First-principles data

[r2SCAN] (110) monoclinic Ag₄CuAl₃ surface (space group No. 10), 9.8 Å slab: surface energy = 0.86 J/m2
[PBEsol] φ-AgIn₂, Zr atom occupying an In lattice site (Zr_In), on 1 of 16 sublattice sites: density of states within about 0.4 eV of the Fermi level = 0.431 states/eV per atom
[SOGGA11] tetragonal BaTi₄O₆ (space group No. 123), neutral Ti-site vacancy (V_Ti) (5-fold site), 33-atom supercell: density of states within about 0.4 eV of the Fermi level = 0.388 states/eV per atom
[r²SCAN+D4] (010) monoclinic Sr₅AgO₆ surface (space group No. 12), 15.8 Å slab: surface energy = 1.19 J/m2
[mTASK] monoclinic SiSSe (space group No. 14), two-dimensional (2D) nanosheet, 1 layer thick: ionization potential = 6.65 eV
[HSE06] (112̄0) hexagonal BaZnGe surface (space group No. 194), 4.4 Å slab: calculated band gap = 0.84 eV
[HSE06] (110) orthorhombic InGaSb₂ surface (space group No. 31), 8.7 Å slab (remark: doubtful: it includes the strain energy of another functional's geometry): surface energy = 0.60 J/m2
[MS2] CoSi (space group R-3m): magnetic moment = 0.47 μB/atom
[rVV10] Ba2Cu2O3 (space group C2/m), (100) surface, 12.9 Å film: electron affinity = 1.99 eV
[r2SCAN] (010) monoclinic In₃Ga₂P₃Sb₂ surface (space group No. 8), 4.2 Å slab: ionization potential = 5.38 eV
[vdW-DF3-opt1] orthorhombic TiMoGe₄ (space group No. 22): volume = 15.4 Å³/atom
[r2SCAN] triclinic CuBiMo₂O₈ (space group No. 1), neutral antisite Bi on the Mo sublattice (Bi_Mo) (5-fold site), vs. pure elements, 36 atoms/cell (remark: doubtful): formation energy = 4.11 eV
[r2SCAN] cubic PdNi₇ (space group No. 225): lattice constant a = 7.105 Å
[MACE-MPA-0 (machine-learned potential)] triclinic Mg₂Ta₂O₇ (space group No. 2): bulk modulus = 115 GPa
[r²SCAN+D3(BJ)] hexagonal Nb₂MoVS₈ (space group No. 187), Se atom occupying a S lattice site (Se_S) (site 2 of 4), on 1 of 24 sublattice sites: lattice constant a = 3.263 Å, lattice constant c = 24.44 Å, mean distance from the doped site to its 3 nearest neighbours = 2.539 Å, change in volume per atom = 0.664 %
[HSE06] monoclinic Zr₃W₃N₄ (space group No. 5): calculated band gap = 0.00 eV
[r²SCAN+rVV10] (101) tetragonal Ba₄Ga surface (space group No. 87), 11.6 Å slab: density of states within about 0.2 eV of the Fermi level = 1.136 states/eV per atom
[r2SCAN] monoclinic ScAlTa₂O₈ (space group No. 10), Ge atom occupying an Al lattice site (Ge_Al), on 1 of 4 sublattice sites: lattice constant a = 4.649 Å, lattice constant b = 3.052 Å, lattice constant c = 9.387 Å, mean distance from the doped site to its 6 nearest neighbours = 1.926 Å, change in volume per atom = 0.222 %
[r2SCAN] MgYPd4Sn2 (space group R-3m), (11-20) surface, 4.6 Å film: mean distance to the nearest neighbour = 2.696 Å, distance between the film's outermost nuclei = 2.743 Å, shortest distance between two atoms = 2.647 Å
[r²SCAN+D3(BJ)] rhombohedral Hf₃TiTe₈ (space group No. 166), two-dimensional (2D) nanosheet, 1 layer thick: formation energy = -0.83 eV/atom
[HSE06] monoclinic CaSc₄Se₅ (space group No. 12), Hf atom occupying a Sc lattice site (Hf_Sc) (site 1 of 2), on 1 of 12 sublattice sites: substitution energy = 1.72 eV
[HSE06] tetragonal SrIrSi (space group No. 129), neutral antisite Si on the Ir sublattice (Si_Ir), 24-atom supercell: density of states within about 0.4 eV of the Fermi level = 0.399 states/eV per atom
[HSE06] Au2AgInSb (space group P3m1), neutral Ag-on-Sb antisite, 30-atom cell: density of states within about 0.4 eV of the Fermi level = 0.290 states/eV per atom
[PBEsol] KNaEuNbO5 (space group P4/nmm), (100) surface, 8.5 Å film: surface energy = 0.75 J/m2